Relaxed structures from a DFT study of the recoil ejection of F from the surface of initially bare Al(110), then modified (added F: 26.7 per nm²)

They can include metastable forms, forms that only their symmetry keeps from distorting, and reference structures, such as a clean host or a free molecule. Many lattices were held, and may come from another functional. Learned potentials proposed many of the starting structures, and made any amorphous part.

A slab (64 Al and 24 F atoms), relaxed in r2SCAN with the first 24 atoms held:
88
Lattice="11.281 0 0 0 7.9769 0 0 0 27.8" pbc="T T F"
Al 1.41 1.994 2
Al 4.23 1.994 2
Al 7.051 1.994 2
Al 9.871 1.994 2
Al 1.41 5.983 2
Al 4.23 5.983 2
Al 7.051 5.983 2
Al 9.871 5.983 2
Al 0 0 3.41
Al 2.82 0 3.41
Al 5.641 0 3.41
Al 8.461 0 3.41
Al 0 3.988 3.41
Al 2.82 3.988 3.41
Al 5.641 3.988 3.41
Al 8.461 3.988 3.41
Al 1.41 1.994 4.82
Al 4.23 1.994 4.82
Al 7.051 1.994 4.82
Al 9.871 1.994 4.82
Al 1.41 5.983 4.82
Al 4.23 5.983 4.82
Al 7.051 5.983 4.82
Al 9.871 5.983 4.82
Al 8.462 0 6.271
Al 0.015 3.985 6.291
Al 2.818 3.989 6.283
Al 5.63 3.989 6.29
Al 8.46 3.984 6.277
Al 0.016 7.973 6.291
Al 2.816 7.969 6.29
Al 5.636 7.974 6.291
Al 1.428 2.02 7.693
Al 4.227 2.015 7.722
Al 7.045 2.022 7.703
Al 9.888 2.017 7.685
Al 4.222 5.95 7.727
Al 9.874 5.949 7.678
Al 7.042 5.951 7.689
Al 1.413 5.944 7.773
Al 8.449 0.01 9.162
Al 2.827 7.935 9.246
Al 0.033 7.961 9.187
Al 5.634 7.961 9.224
Al 8.469 3.987 9.335
Al 0.005 4.011 9.365
Al 2.819 4.009 9.379
Al 5.635 3.972 9.37
Al 1.457 1.933 10.469
Al 7.098 1.928 10.532
Al 9.883 1.918 10.488
Al 7.064 6.025 10.497
Al 9.831 6.084 10.48
Al 4.239 1.914 10.567
Al 4.208 6.024 10.591
Al 1.389 6.03 10.751
F 1.358 1.708 12.334
F 6.938 6.188 12.326
F 9.87 6.586 12.262
F 4.484 1.649 12.393
F 6.959 1.67 12.359
F 10.105 1.675 12.372
F 4.476 6.211 12.408
Al 0.191 6.345 13.111
F 0.126 3.668 13.52
Al 0.114 1.706 13.576
F 5.774 3.902 13.612
Al 5.755 1.237 13.67
F 3.017 3.866 13.687
F 8.592 3.884 13.686
Al 5.759 6.627 13.66
F 0.175 7.96 13.92
F 1.419 5.673 14.414
F 10.266 5.656 14.424
F 7.034 5.716 14.703
F 4.543 2.121 14.803
F 7.026 2.128 14.764
F 1.404 2.172 14.798
F 10.155 2.168 14.834
Al 7.184 3.924 14.831
Al 1.62 3.962 14.826
Al 9.978 3.967 14.847
F 4.556 5.714 14.775
Al 4.403 3.92 14.861
F 0.167 4.058 15.917
F 5.806 3.935 16.017
F 2.972 3.994 16.004
F 8.608 4.012 15.999
